Computed values

TASK on r2SCAN geometries predicts that In-site-doped InGaZnO4 (R3m, Ti/(Ti + In) = 4 at.%, N_Ti = 4.9×10²⁰ cm⁻³) (crystal with Ga and Zn in separate layers, periodic array of neutral dopants, at the undoped r2SCAN lattice, no spin-orbit coupling) (remark: not checked against measurements; dopant states pin the Fermi level, so the carrier count is an estimate) has a first moment of the lowest Ti d conduction-band level above the VBM of 3.35 eV, a lower edge of the lowest Ti d band in the conduction band relative to the VBM of 3.29 eV, an E_top of the lowest Ti d level in the CB above E_v of 3.35 eV, an occupation of the first Ti d level within the conduction band of 10 % and a share on Ti of the lowest Ti d level in the conduction band of 80 %.

TASK gives the nitrogen-vacancy–hydrogen complex near the interface of Al2SiO5-capped GaN(0001) (1.5 Å into the GaN from interface 1, the Ga face, (0001), of GaN against Al2SiO5) (remark: one site in one model; the passivant doesn't stay bonded at the defect; includes a wider rearrangement of the stack; its depth differs with its charge; the same calculation in HSE06 missed its lab check) a (+4/+2) charge transition level above the VBM of GaN of 1.49 eV, a (+2/0) charge transition level above the VBM of GaN of 2.08 eV and a (0/-1) charge transition level above the VBM of GaN of 3.06 eV.

LAK on r2SCAN geometries gives an O atom (bonded to 3 In; 3.93 Å from the defect) at interstitial H (charge -1; as a hydroxyl; nearest metals In at 2.6 Å, Zn at 2.8 Å, In at 2.8 Å, In at 2.9 Å and In at 3.0 Å) in amorphous In-Ga-Zn oxide (In:Ga:Zn = 3:1:1) (remark: such values missed their lab check; a learned potential made the glass; it may ionize in a larger cell; metals trap two of the electrons, and in HSE06 such forms are almost never as stable as charge +1; includes a lasting rearrangement of the glass) a ¹⁷O NMR quadrupolar coupling parameter C_Q of 4.71 MHz.

PBEsol on rescaled r2SCAN geometries gives an isolated [100] nanowire with a diameter of 1.48 nm, made of orthorhombic hafnium disilicide (Cmcm) (39 atoms per repeat, as Hf13Si26) (remark: this method missed its lab check on elements' work functions; partly reconstructed from the ideal cut) a Φ of 4.10 eV.